Q: What does PET-OMat-S (machine-learned potential) give for Nb6MnMg (Pm-3, no. 200) (on the lattice of Nb6MnAl)?
A: The vL (polycrystal) is 5.294 km s⁻¹, the speed of sound (shear waves, polycrystal) is 2.164 km s⁻¹ and the θD from the mean sound velocity is 283.1 K.

Task: estimate the r2SCAN result for NiPd4In (Cmmm).
Answer: vL (polycrystal) 4.616 km s⁻¹, speed of sound (shear waves, polycrystal) 2.176 km s⁻¹ and θD from the mean sound velocity 295.8 K